Na2MgGeTe4 (space group I-42m); HSE06; calculated smallest direct gap 0.971 eV
MgGeP2O8 (space group C2/m); HSE06; calculated smallest direct gap 5.657 eV